DFT results

We ran r²SCAN on the (100) surface of Ba2SbSnP (space group P21/m) (22.1 Å film) and found that its electron affinity (EA) is 2.56 eV.

When the (001) surface plane of monoclinic Tl₆SePo₂ (space group C2/m, no. 12) (8.2 Å slab) is calculated with HSE12s (remark: doubtful: this k-mesh is coarse for a metal), the electron affinity (EA) is 4.05 eV.

We ran WC on the (110) surface plane of monoclinic GaTaO₄ (gallium tantalum oxide) (space group C2/m, no. 12) (10.8 Å slab) and found that its electron affinity (EA) is 3.29 eV.

We ran GAM on the (010) surface of Cs2Pb2STe2 (space group C2/m) (7.9 Å film) and found that its electron affinity (EA) is 2.32 eV.

When a sheet of ScSbSe2Te is calculated with HSEsol (remark: doubtful), the electron affinity (EA) is 3.69 eV.

When the (11-20) surface of AlBNP (space group P3m1) (6.3 Å film) is calculated with DFT-LDA, the electron affinity (EA) is 3.59 eV.

When the (100) surface plane of α-cristobalite GeO₂ (10.0 Å slab) is calculated with HSE, the electron affinity (EA) is 4.21 eV.

When the (010) surface plane of orthorhombic Cd₃S₂Se (space group Fdd2, no. 43) (18.8 Å slab) is calculated with DFT-LDA, the electron affinity (EA) is 4.92 eV.

We ran GGA-PBEsol on the (11-20) surface of BaNiO3 (space group P63mc) (5.6 Å film) and found that its electron affinity (EA) is 3.56 eV.

We ran GGA-PBEsol on the (100) surface plane of tetragonal KBH₄ (space group P4₂/nmc, no. 137) (4.6 Å slab) and found that its electron affinity (EA) is 1.14 eV.

We ran GGA-PBEsol on the (11-20) surface of InSbO3 (space group R3m) (11.9 Å film) (remark: doubtful: the cells may differ in a second way, such as a distortion that only some of them made, so their differences needn't come from the stated change) and found that its electron affinity (EA) is 4.03 eV.

We ran r²SCAN on the (110) surface of SrMg2Bi2 (space group C2/m) (9.0 Å film) and found that its electron affinity (EA) is 3.43 eV.